First-principles data

Calculations on the Cs_Rb defect in alpha-RbN3 [I4/mcm] (1 in every 8 substituted) with HSE06 hybrid DFT yield a calculated widest gap near the Fermi level of 5.504 eV and a calculated gap between filled and empty levels of 5.504 eV.
With HSE06 hybrid DFT, we obtain for the Al_Pd defect (4-fold site) in hexagonal Pd2Ge (5.56% Al substitution) a density of states within about 0.4 eV of the Fermi level of 0.157 states/eV per atom.
With MS-B86bl, we obtain for the neutral Sb_i defect in NiAu2Sb6 [P-31m] (27-site supercell) a density of states within about 0.4 eV of the Fermi level of 0.495 states/eV per atom.
Calculations on Sb substituting for W in WAl12 [Im-3] (1 in 4) with SevenNet-0 (machine-learned potential) yield a substitution energy of 3.4 eV.
Calculations on TiNbVSn (110) [F-43m] (t_film = 9.1 Å) with r2SCAN meta-GGA (remark: doubtful) yield a net magnetic moment of 0.1 μB/atom.
With HSE06 hybrid DFT, we obtain for Ca4PAsBr2 [P2/m] a calculated widest gap near the Fermi level of 2.226 eV and a calculated gap between filled and empty levels of 2.226 eV.
With PBEsol+SOC, we obtain for RhPtNi2 [P4mm] a calculated band gap of 0.0 eV.
Calculations on a 2D form of ordered Zr0.75Ti0.25S2 [R-3m] (2-layer) with DFT-LDA yield an electron affinity of 6.0 eV.
Calculations on Ga3Al5P5As3 [Cm] with SevenNet-0+D3(BJ) (machine-learned potential) yield a shear modulus (Hill average) of 30.92 GPa, a Young's modulus (Hill average) of 82.59 GPa, a Poisson's ratio (Hill average) of 0.336 and a Vickers hardness (empirical estimate) of 4.669 GPa.
With DFT (PBEsol), we obtain for Mn3Fe2Pd2Ni3 [P4mm] a bulk modulus of 184 GPa.
With r2SCAN meta-GGA, we obtain for ordered In0.5Ga0.5O [R-3m] a volume of 13 Å³/atom.
With HSE06 hybrid DFT, we obtain for the (100) surface of ErCu2Si2 [I4/mmm] (5.9 Å film) (remark: doubtful: it includes the strain energy of another functional's geometry) a surface energy of 0.8 J/m2.
With HISS+SOC, we obtain for SrLaAgSe3 (100) [P21/m] (t_film = 15.3 Å) an ionization energy of 6.1 eV.
With r2SCAN meta-GGA, we obtain for RuRhAlSi (110) [F-43m] (t_film = 10.4 Å) a work function of 4.9 eV.
With HSE06 hybrid DFT, we obtain for the Cd_In defect (4-fold site) in a sheet of ZnIn2S4 (1 in every 8 substituted) a calculated gap between filled and empty levels of 0.000 eV.
With r2SCAN meta-GGA, we obtain for Sc6GeAs2Te3 [P-1] a lattice constant a of 3.992 Å, a lattice constant b of 8.117 Å and a lattice constant c of 9.047 Å.
With r2SCAN+rVV10, we obtain for the neutral Sb_In defect (site 1 of 4) in In4Ga2AsSb5 [P3m1] (36-site supercell) (remark: doubtful) a net spin moment of the cell of 0.222 μB and a largest spin moment on one atom of 0.050 μB.
With N12, we obtain for the Sb_Sn defect in La3Pd2NiSn3 [P31m] (1 in every 9 substituted) (remark: doubtful: it includes the strain energy of another functional's geometry) a substitution energy of 0.0 eV.
With HSE06 hybrid DFT, we obtain for KGeVCl6 [P312] a calculated gap between filled and empty levels of 1.609 eV and a largest spin moment on one atom of 1.903 μB.
Calculations on the B_Si defect (site 3 of 3) in ordered Si0.5Ge0.1Sn0.4 [I-4m2] (1 in every 15 substituted) with r2SCAN+D3(BJ)-ATM yield a substitution energy of 1.2 eV.
Calculations on Sn substituting for V in AgNi2VS4 [P-42m] (1 in 4) with DFT (PBEsol) yield a substitution energy of 4.5 eV.
With DFT (PBEsol), we obtain for the Sn_Ca defect in Ca2CuO3 [Immm] (1 in every 10 substituted) a density of states within about 0.4 eV of the Fermi level of 0.155 states/eV per atom.
Calculations on ordered Zr0.5Ti0.5Se3 [P-1] with PBEsol+DMFT yield a largest lasting moment of a d shell in the paramagnet of 0.009 μB and a largest instantaneous moment of a d shell of 1.506 μB.
Calculations on LaScNi2Ga2 (10-10) [P-3m1] (t_film = 7.4 Å) with r2SCAN+rVV10 (remark: doubtful: the cells may differ in a second way, such as a distortion that only some of them made, so their differences needn't come from the stated change) yield a work function of 3.2 eV.